Computed values

[PBE0-D3(BJ)/SMD//B3LYP-D4 with no outer waters] aqueous conversion of [MoF(OH)5]²⁻ (octahedral, triplet) to [MoOF(OH)3]²⁻ (trigonal bipyramidal, singlet), balanced by liquid water (remark: not checked against measurements): standard Gibbs energy change at 25 °C = 25.9 kJ/mol
[PBE0-D3(BJ)/SMD//B3LYP-D4 with no outer waters] aqueous conversion of [Mn(H2O)6]²⁺ (octahedral, sextet) to [Mn(H2O)7]²⁺ (capped trigonal prismatic, sextet), balanced by liquid water (remark: not checked against measurements): standard Gibbs energy change at 25 °C = 20.6 kJ/mol
[ωB97M-V/SMD//B3LYP-D4 with no outer waters] aqueous conversion of [Zn(C6H4NO2)(H2O)4]⁺ (octahedral, singlet, ligand bound by 1 carboxyl O and 1 ring N) to [Zn(C6H4NO2)(H2O)3]⁺ (trigonal bipyramidal, singlet, ligand bound by 1 carboxyl O and 1 ring N), balanced by liquid water; ligand, in any protonation state: picolinate (remark: not checked against measurements): standard Gibbs energy change at 25 °C = 4.1 kJ/mol
[LC-ωPBE-D3(BJ)/SMD//B3LYP-D4 with no outer waters] aqueous conversion of [Cu(C3H5NO2S)(H2O)]⁻ (distorted T-shaped, singlet, ligand bound by 1 amine N and 1 thiol S) to [Cu(C3H6NO2S)(OH)]⁻ (linear, singlet, ligand bound by 1 thiol S, protonated at amine N), balanced by liquid water; ligand, in any protonation state: L-cysteinate (remark: not checked against measurements): standard Gibbs energy change at 25 °C = -2.2 kJ/mol
[LC-ωPBE-D3(BJ)/SMD//B3LYP-D4 with no outer waters] aqueous conversion of [In(NO3)(H2O)5]²⁺ (octahedral, singlet, ligand bound by 1 O) to [In(NO3)(H2O)6]²⁺ (capped trigonal prismatic, singlet, ligand bound by 1 O), balanced by liquid water; ligand, in any protonation state: nitrate (remark: not checked against measurements): standard Gibbs energy change at 25 °C = 17.9 kJ/mol
[PBE0-D3(BJ)/SMD//B3LYP-D4 with no outer waters] aqueous conversion of [Mn(C3H4N2)(H2O)5]²⁺ (octahedral, sextet, ligand bound by 1 ring N, protonated at ring N) to [Mn(C3H4N2)(H2O)6]²⁺ (pentagonal bipyramidal, sextet, ligand bound by 1 ring N, protonated at ring N), balanced by liquid water; ligand, in any protonation state: pyrazole (remark: not checked against measurements): standard Gibbs energy change at 25 °C = 28.5 kJ/mol
[PBE0-D3(BJ)/SMD//B3LYP-D4 with no outer waters] the aqueous conversion of [Ni(SO4)(H2O)5] (octahedral, triplet, ligand bound by 1 sulfuryl O) to [Ni(SO4)(H2O)4] (octahedral, triplet, ligand bound by 2 sulfuryl O), balanced by liquid water; ligand, in any protonation state: sulfate (remark: not checked against measurements): standard Gibbs energy change at 25 °C = 16.3 kJ/mol
[r²SCAN-D4/SMD//B3LYP-D4 with no outer waters] aqueous conversion of [CeF5(H2O)2]⁻ (pentagonal bipyramidal, singlet) to [CeF5]⁻ (trigonal bipyramidal, singlet), balanced by liquid water (remark: not checked against measurements): standard Gibbs energy change at 25 °C = 2.9 kJ/mol
[ωB97M-V/SMD//B3LYP-D4 with 12 explicit outer waters and a learned potential's vibrations] aqueous conversion of [MoO2(C2HO4)2(H2O)2] (octahedral, singlet, ligand bound by 2 carboxyl O, protonated at carboxyl O ×2) to [MoO2(C2HO4)2] (octahedral, singlet, ligand bound by 4 carboxyl O, protonated at carboxyl O ×2), balanced by liquid water; ligand, in any protonation state: oxalate (remark: not checked against measurements; unsure by about 10 kJ/mol; a species often fell apart among outer waters): standard Gibbs energy change at 25 °C = 6.0 kJ/mol
[ωB97M-V/SMD//B3LYP-D4 with no outer waters] the aqueous conversion of [Ba(C2O4)(H2O)8] (tricapped trigonal prismatic, singlet, ligand bound by 1 carboxyl O) to [Ba(C2O4)(H2O)6] (dodecahedral, singlet, ligand bound by 2 carboxyl O), balanced by liquid water; ligand, in any protonation state: oxalate (remark: not checked against measurements): standard Gibbs energy change at 25 °C = -5.7 kJ/mol
[LC-ωPBE-D3(BJ)/SMD//B3LYP-D4 with no outer waters] aqueous conversion of [In(H2O)6]³⁺ (octahedral, singlet) to [In(H2O)7]³⁺ (capped trigonal prismatic, singlet), balanced by liquid water (remark: not checked against measurements): standard Gibbs energy change at 25 °C = 23.9 kJ/mol
[ωB97M-V/SMD//B3LYP-D4 with 12 explicit outer waters and a learned potential's vibrations] aqueous conversion of [In(NH2OH)3(H2O)3]³⁺ (octahedral, singlet, ligand bound by 3 O on N, protonated at amine N ×3) to [In(NH2OH)3(H2O)4]³⁺ (pentagonal bipyramidal, singlet, ligand bound by 3 O on N, protonated at amine N ×3), balanced by liquid water; ligand, in any protonation state: hydroxylamine (remark: not checked against measurements; unsure by about 10 kJ/mol): standard Gibbs energy change at 25 °C = 14.0 kJ/mol
[r²SCAN-D4/SMD//B3LYP-D4 with no outer waters] the aqueous conversion of [Co(C2H5O7P2)(H2O)4]⁻ (octahedral, quartet, ligand bound by 2 phosphoryl O, protonated at alcohol O and phosphoryl O) to [Co(C2H5O7P2)(H2O)3]⁻ (trigonal bipyramidal, quartet, ligand bound by 2 phosphoryl O, protonated at alcohol O and phosphoryl O), balanced by liquid water; ligand, in any protonation state: 1-hydroxyethane-1,1-diphosphonate (remark: not checked against measurements): standard Gibbs energy change at 25 °C = 11.9 kJ/mol
[r²SCAN-D4/SMD//B3LYP-D4 with no outer waters] aqueous conversion of [Ni(H2O)6]³⁺ (octahedral, doublet) to [Ni(H2O)6]³⁺ (octahedral, quartet) (remark: not checked against measurements): standard Gibbs energy change at 25 °C = 39.4 kJ/mol
[ωB97M-V/SMD//B3LYP-D4 with no outer waters] the aqueous conversion of [MoOF2(OH)(H2O)2] (distorted octahedral, doublet) to [MoOF2(OH)(H2O)] (trigonal bipyramidal, doublet), balanced by liquid water (remark: not checked against measurements; a structure keeps a stray imaginary mode): standard Gibbs energy change at 25 °C = 1.7 kJ/mol
[ωB97M-V/SMD//B3LYP-D4 with no outer waters] aqueous conversion of [TeCl5]⁻ (distorted square pyramidal, singlet) to [TeCl5(H2O)]⁻ (octahedral, singlet), balanced by liquid water (remark: not checked against measurements): standard Gibbs energy change at 25 °C = 14.0 kJ/mol